DFT results

When CaCuZnAl in R3m is calculated with MS-PBEl, the average DOS within approximately ±0.2 eV of the Fermi level is 0.399 states/eV per atom and the average Fermi velocity is 7.166 10⁵ m/s. When Zr₂Rh₂Ag (100) in P4/mbm (3.7 Å thin film) is calculated with PBEsol (remark: doubtful), the average DOS within approximately ±0.2 eV of the Fermi level is 0.801 states/eV per atom. We ran r²SCAN on Y₂RhAl₄Ge₂ (100) in I4/mmm (8.3 Å thin film) and found that its average DOS within approximately ±0.2 eV of the Fermi level is 0.467 states/eV per atom. We ran HSE06 on YPt₂Ge (001) in Pnma (8.3 Å thin film) (remark: doubtful) and found that its average DOS within approximately ±0.2 eV of the Fermi level is 0.320 states/eV per atom. We ran r²SCAN on WPt₅ (100) in Cmmm (3.9 Å thin film) and found that its average DOS within approximately ±0.2 eV of the Fermi level is 0.829 states/eV per atom. When Hf₂Ga₂Al in Fdd2 is calculated with mBEEF, the average DOS within approximately ±0.2 eV of the Fermi level is 0.498 states/eV per atom. We ran r²SCAN on ScFeC₂ in P4/nmm and found that its average DOS within approximately ±0.2 eV of the Fermi level is 0.405 states/eV per atom, its spin polarisation in the vicinity of the Fermi level is -23.38 % and its maximum site-projected spin moment is 2.082 Bohr magnetons. We ran HSE06 on Zr₄PdAu in P4/mmm and found that its average DOS within approximately ±0.2 eV of the Fermi level is 0.455 states/eV per atom. When a (10-10) film of ScAuSn (about 8 Å thick (on the ordered crystal's own axes), with Pd for the outermost Au) is calculated with PBEsol, the average DOS within approximately ±0.2 eV of the Fermi level is 0.698 states/eV per atom. When HfZr₂TiN₄ (110) in P4mm (6.7 Å thin film) is calculated with PBEsol (remark: doubtful), the average DOS within approximately ±0.2 eV of the Fermi level is 0.385 states/eV per atom. We ran r²SCAN on TiTa₂WN₄ (112̄0) in P3m1 (4.3 Å thin film) and found that its average DOS within approximately ±0.2 eV of the Fermi level is 0.786 states/eV per atom. When a (001) film of Au3Cu2 (about 13 Å thick ({111} on the underlying tetragonal axes), with Ag for the outermost Au) is calculated with vdW-DF3-opt2 (remark: doubtful), the average DOS within approximately ±0.2 eV of the Fermi level is 0.316 states/eV per atom. We ran PBEsol on SrNi₂Sb₂ (100) in P4/nmm (6.7 Å thin film) and found that its average DOS within approximately ±0.2 eV of the Fermi level is 0.779 states/eV per atom. We ran HSE12s on the (100) surface of Ru2NiCuAl4 in I4mm (10.0 Å film) and found that its average DOS within approximately ±0.2 eV of the Fermi level is 0.391 states/eV per atom. We ran HSE06 on Zr₄GeSi (101) in P4/mcc (6.2 Å thin film) and found that its average DOS within approximately ±0.2 eV of the Fermi level is 0.586 states/eV per atom. When a (110)-oriented film of Ti₂NbSb (ca. 10 Å thick, in the ordered crystal's own setting) is calculated with HSEsol, the average DOS within approximately ±0.2 eV of the Fermi level is 0.584 states/eV per atom.